| compound | space group | case | method | remark | result |
|---|---|---|---|---|---|
| zinc blende indium(III) nitride | - | (001)-plane biaxial strain: -2.4% | GFN1-xTB (tight binding) | - | strain energy per atom 6.717 meV/atom; average in-plane stress (tensile positive) -2.597 GPa |
| monoclinic Sr2TaNbO7 | Cm | (001)-plane biaxial strain: -3% | r2SCAN | - | strain energy per atom 9.322 meV/atom; average in-plane stress (tensile positive) -2.895 GPa |
| orthorhombic Al2NP | Pmc21 | -1.5% uniaxial deformation along [010] | r2SCAN | - | strain energy per atom 1.995 meV/atom; uniaxial tensile stress (negative in compression) -2.809 GPa |
| hexagonal CsScS2 | P63/mmc | -4.5% uniaxial deformation along [1-100] | MACE-MPA-0+D3(BJ) (machine-learned potential) | - | strain energy per atom 11.74 meV/atom; uniaxial tensile stress (negative in compression) -3.241 GPa |
| tetragonal LaPdGe2Si | I4mm | (100) biaxial strain, ε∥ = +2%, ε⊥ = 0 | MACE-MPA-0 (machine-learned potential) | - | strain energy per atom 9.738 meV/atom; average in-plane stress (tensile positive) 3.697 GPa |
| NaYO2 | P63/mmc | +1% uniaxial strain along [11-20] | BLYP | - | strain energy per atom 0.847 meV/atom; uniaxial tensile stress (negative in compression) 1.837 GPa |
| rhombohedral silver aluminium sulfide | R-3m | (0001) biaxial strain, ε∥ = +2%, ε⊥ = 0 | WC | - | strain energy per atom 6.846 meV/atom; average in-plane stress (tensile positive) 2.658 GPa |
| orthorhombic Ba2GeSe4 | Ama2 | (001)-plane biaxial strain: -2.4% | PBEsol | - | strain energy per atom 4.677 meV/atom; average in-plane stress (tensile positive) -1.028 GPa |
| Sc3InN4 | P4/mmm | +1% uniaxial strain along [001] | MACE-MPA-0 (machine-learned potential) | - | strain energy per atom 0.957 meV/atom; uniaxial tensile stress (negative in compression) 2.525 GPa |
| Co8N | Fm-3m | +4.5% shear strain between [001] and [110] | SevenNet-0 (machine-learned potential) | - | strain energy per atom 5.167 meV/atom; shear stress τ 3.539 GPa |
| wurtzite boron phosphide | - | (0001)-plane biaxial strain: -2% | GFN1-xTB (tight binding) | - | strain energy per atom 13.43 meV/atom; average in-plane stress (tensile positive) -9.333 GPa |
| orthorhombic Au4AgSn3 | Pmm2 | +1% uniaxial deformation along [001] | PET-OMat-S (machine-learned potential) | - | strain energy per atom 0.181 meV/atom; uniaxial tensile stress (negative in compression) 0.224 GPa |
| Cu2CdSiSTe2Se | Cm | +1.2% shear strain between [100] and [010] | PET-OMAD-S (machine-learned potential) | - | strain energy per atom 0.172 meV/atom; shear stress τ 0.176 GPa |
| cubic strontium aluminum niobate | Fm-3m | +0.8% uniaxial deformation along [110] | r2SCAN+D3(BJ)-ATM | - | strain energy per atom 0.698 meV/atom; uniaxial tensile stress (negative in compression) 2.375 GPa |
| cubic Ta3Sn | Pm-3n | -0.5% uniaxial deformation along [111] | r2SCAN-L | doubtful: the k-mesh, or the interpolation on it, may be too coarse | strain energy per atom -0.041 meV/atom; uniaxial tensile stress (negative in compression) 0.167 GPa |
| monoclinic ordered Sn0.25Si0.25Ge0.5 | Pm | +2% uniaxial deformation along [010] | GFN1-xTB (tight binding) | - | strain energy per atom 2.213 meV/atom; uniaxial tensile stress (negative in compression) 1.324 GPa |